Simulation summary

1. TeSe₂, neutral missing Se atom in a sheet, supercell size: 36 atoms: r2SCAN (remark: doubtful: the cells may differ in a second way, such as a distortion that only some of them made, so their differences needn't come from the stated change) valence band maximum below the vacuum level 5.50 eV
2. Ag3AsS4 [Pmn21], (100) surface, 7.7 Å film: HISS valence band maximum below the vacuum level 6.87 eV
3. Sn₃TeSeS₄, nanosheet: PBEsol+D3(BJ) (remark: doubtful) valence band maximum below the vacuum level 5.93 eV
4. orthorhombic Rb₂MgClBr₃ [Immm], (100)-oriented surface, d_slab = 12.5 Å: MS-B86bl valence band maximum below the vacuum level 5.56 eV
5. AgAs2 [P21/c], (100) surface, 11.7 Å film: HISS+SOC valence band maximum below the vacuum level 4.72 eV
6. monoclinic SrCuInSe₃ [P2₁/m], (010)-oriented surface, d_slab = 10.1 Å: r2SCAN valence band maximum below the vacuum level 5.08 eV
7. Mg2C [Fm-3m], (111) surface, 12.5 Å film: HSE06 valence band maximum below the vacuum level 3.24 eV
8. trigonal GaAl₃N₃As [P3m1], (112̄0)-oriented surface, d_slab = 6.5 Å: v2-sregTM valence band maximum below the vacuum level 4.74 eV
9. trigonal AlSCl [P3m1], nanosheet, 3 ML: SG4 (remark: doubtful) valence band maximum below the vacuum level 7.65 eV
10. rhombohedral MgMn₂F₆ [R3̄], (101̄1)-oriented surface, d_slab = 9.2 Å: PBEsol valence band maximum below the vacuum level 5.51 eV
11. ScCrO3 [Pnma], (001) surface, 5.0 Å film: PBEsol (remark: not the ground state) valence band maximum below the vacuum level 4.53 eV
12. monoclinic rhodium(III) bromide (RhBr₃) [C2/m], nanosheet, 1L: HISS valence band maximum below the vacuum level 7.77 eV
13. tetragonal BaIn₂Te₄ [P4/nbm], (100)-oriented surface, d_slab = 12.7 Å: HSE06 valence band maximum below the vacuum level 5.94 eV
14. monoclinic K₂Sn₃Te₅ [C2/m], (100)-oriented surface, d_slab = 13.6 Å: PBEsol valence band maximum below the vacuum level 3.74 eV
15. NbW2AlN4 [P3m1], (11-20) surface, 6.0 Å film: HSE06 valence band maximum below the vacuum level 3.79 eV
16. rutile hafnium oxide, (001)-oriented surface, d_slab = 4.8 Å: LAK valence band maximum below the vacuum level 5.09 eV